Calculated properties

cesium copper bismuth chloride (CsCu2BiCl6) (space group R-3, No. 148), -3% strain along [0001], no Poisson relaxation
functional: DFT-PBEsol
lowest ω_opt(Γ) (< 0 if imaginary): 15.80 cm^-1
mean electronic dielectric constant ε∞: 3.722
isotropically averaged refractive index n(λ → ∞): 1.929
birefringence n∥ − n⊥ relative to the optic axis: -0.364

CdZn2SeS2 (space group Cc)
functional: PET-MAD-S 1.6 (machine-learned potential)
maximum phonon frequency at Γ (simulation cell): 313.4 cm^-1
excess enthalpy over a mechanical mixture of Cc CdZn2Se3 and Cc CdZn2S3: 4.216 meV atom⁻¹

NiAuSn (space group I4/mmm)
functional: DFT (r2SCAN)
lattice parameter a: 4.062 Å
unit cell dimension c: 12.55 Å
ρ: 12.00 g/cc
⟨dNN⟩: 2.678 Å

calcium lanthanum tantalum oxide (Ca2LaTaO6) (space group C2/m, No. 12)
functional: hybrid DFT (HSE06)
calculated Eg: 4.95 eV